Simulation summary

| Crystal | System | Method | Result |
|---|---|---|---|
| gaseous SH(NMe2) | name: (dimethylamido)hydridosulfur | ωB97X-D3(BJ) | Hirshfeld charge on the S atom 0.00 e; Hirshfeld charge on the lone H on the central S 0.04 e; Hirshfeld charge on the dimethylamido ligand -0.04 e |
| gaseous SOBr | name: bromooxosulfur | ωB97X-D3(BJ) | Hirshfeld charge on the S atom 0.29 e; Hirshfeld charge on the O atom -0.23 e; Hirshfeld charge on the Br atom -0.06 e; Hirshfeld spin population on the S atom 0.55; Hirshfeld spin population on the O atom 0.38; Hirshfeld spin population on the Br atom 0.07 |
| gaseous SO3⁺ | doublet, cation of: sulfur trioxide | ωB97X-D3(BJ) | Hirshfeld charge on the S atom 0.86 e; least positive Hirshfeld charge on one O atom 0.00 e; most positive Hirshfeld charge on one O atom 0.14 e; Hirshfeld spin population on the S atom -0.01; lowest Hirshfeld spin population on one O atom 0.14; highest Hirshfeld spin population on one O atom 0.72 |
| gaseous SOF | name: fluorooxosulfur | ωB97X-D3(BJ) | Hirshfeld charge on the S atom 0.36 e; Hirshfeld charge on the O atom -0.24 e; Hirshfeld charge on the F atom -0.12 e; Hirshfeld spin population on the S atom 0.59; Hirshfeld spin population on the O atom 0.35; Hirshfeld spin population on the F atom 0.07 |
| gaseous SO2Cl2 | name: sulfuryl chloride | ωB97X-D3(BJ) | Hirshfeld charge on the S atom 0.50 e; Hirshfeld charge on each O atom -0.26 e; Hirshfeld charge on each Cl atom 0.01 e |
| gaseous SO(OH)⁻ | singlet, anion of: hydroxooxosulfur | ωB97X-D3(BJ) | Hirshfeld charge on the S atom -0.21 e; Hirshfeld charge on the lone O on the central S -0.55 e; Hirshfeld charge on the hydroxo ligand -0.24 e |